Simulation summary

YBiTe3 (space group R3m) by HSE06 => theoretical band gap 1.41 eV
SrCaGe (space group Pnma) by r2SCAN => theoretical band gap 0.55 eV
K2MgBeP2 (space group Ibam) by HSE06 => theoretical band gap 2.42 eV
AcMoBO6 (space group P21) by HSE06 => theoretical band gap 5.33 eV
butter of arsenic (space group P212121) by HSE06 => theoretical band gap 4.90 eV
CsBeAsO4 (space group Pna21) by r²SCAN0 => theoretical band gap 7.48 eV
CsAuBiAs (space group C2221) by HSE06 => theoretical band gap 0.51 eV
NaSrCuC4 (space group Cm) by DD-r²SCANH with spin-orbit coupling => theoretical band gap 3.55 eV
magnesium hexafluorostannate (space group R-3) by DD-r²SCANH with spin-orbit coupling => theoretical band gap 11.83 eV
TeOF2 (space group P41) by r²SCAN+rVV10 => theoretical band gap 4.71 eV
LiAs5O12 (space group P21/m) by r²SCANh => theoretical band gap 4.47 eV
Li4AuAs2 (space group C2/m) by r2SCAN => theoretical band gap 0.00 eV